* gas-phase dissociation SiCl(NMe2)2⁻ → SiCl(NMe2)⁻ + NMe2: ωB97M-V//ωB97X-D3(BJ) (remark: not checked against measurements) 0 K dissociation energy 3.40 eV
* AlMe3 adsorbed on Co(0001), with a full layer of H in fcc hollows, coverage 1.19 per nm², intact: r2SCAN+rVV10 (remark: not checked against measurements; counts from the monomer, though the vapour can be largely dimers) binding energy to the surface (negative if bound) -0.59 eV